Crystal; Space group; Theory; Compression modulus [GPa]
cubic LiMgPtAs; F-43m; GGA-PBEsol; 99
Hf2TaMo3; P4mm; PET-OMat-S (machine-learned potential); 168
tetragonal MgAl2SnAs4; I-42m; PBE0; 65
rhombohedral Y2Au3Zn; R-3m; MACE-MPA-0 (machine-learned potential); 78
cubic Lu3FeSb; Pm-3m; optB88-vdW; 63
trigonal Cs2LiAlH6; P-3m1; GGA-PBEsol; 20
orthorhombic Mg4Sc4ZnNi; Cmmm; HSE06 hybrid DFT; 57
tetragonal WRu3AlGa; I4/mmm; r2SCAN meta-GGA; 244
Nb2VMo; F-43m; r2SCAN meta-GGA; 201
B5PAsSb3; R3m; SevenNet-0 (machine-learned potential); 127
Cu2GeO2; C2/c; GGA-PBEsol; 73
trigonal BaAlSnH; P3m1; PET-OMat-S+D3(BJ) (machine-learned potential); 42
orthorhombic Sr2Lu2AgAuS6; Amm2; PET-OMAD-S (machine-learned potential); 55
tetragonal AgCuBi; I4mm; r2SCAN meta-GGA; 76
rhombohedral Fe2Ni2In; R-3m; GGA-PBEsol; 168
monoclinic Pb6SeSTe4; C2/m; PET-MAD-S 1.6 (machine-learned potential); 43